Within M06-2X, AlBiTe (Pnma) is found to have a calculated energy gap of 3.26 eV. HfAl2F8 (C2/m, no. 12) (+2% biaxial strain in the (010) plane) was studied in r2SCAN, where its calculated energy gap equals 2.88 eV. BaSbAsO6 (P312, no. 149) was studied in DD-RSH-CAM, where its calculated energy gap equals 6.77 eV. Within PBE0, Cd5HgSSe5 (P3m1, no. 156) is found to have a calculated energy gap of 1.84 eV. Within HSE06, V2Re7 (P-3m1) (-2.4% biaxial strain in the (0001) plane) is found to have a calculated energy gap of 0.00 eV. Within r2SCANh, V2WO8 (P1) (Cm order with 50% unlike pairs) is found to have a calculated energy gap of 1.62 eV. Within HSE06, InGa4P3Sb2 (Imm2, no. 44) (on the lattice of InGa4As3Sb2) is found to have a calculated energy gap of 0.46 eV. In2O3 (indium oxide) (Pbcn, no. 60) (+3.6% shear strain between [001] and [010]) was studied in HSE06@PBE, where its calculated energy gap equals 2.39 eV. As measured, unstrained In2O3 (cubic bixbyite, Ia-3) has an optical gap of 3.75 eV. Within r2SCAN, Hf4CO2N (P4/mmm, no. 123) (on the lattice of Ti4CO2N) is found to have a calculated energy gap of 0.00 eV. Within SOGGA11-X, CuAsSe (Pbcn, no. 60) is found to have a calculated energy gap of 2.21 eV. Within HSE06, Co6Sn5Al (Cmmm) (no spin) is found to have a calculated energy gap of 0.00 eV. Within HSE06, La12PdAuIn4 (P-62m, no. 189) (-0.75% biaxial strain in the (0001) plane) is found to have a calculated energy gap of 0.00 eV. AgCd2AlS4 (C2) was studied in HSEsol, where its calculated energy gap equals 2.26 eV. CaCdPH (P6_3mc, no. 186) (+2% biaxial strain in the (0001) plane, other dimensions held) was studied in DD-RSH-CAM, where its calculated energy gap equals 2.06 eV. Within revM06, S (sulfur) (P2_1/c, no. 14) (+1% biaxial strain in the (010) plane) is found to have a calculated energy gap of 4.97 eV. As measured, unstrained S (orthorhombic, Fddd) has a band gap of 2.6 eV. Within PBEsol, Ga2AlB2As5 (R3m, no. 160) (R3m order with 10% unlike pairs) (remark: doubtful: the gap is so narrow that the bands may be crossed or inverted) is found to have a calculated energy gap of 0.04 eV.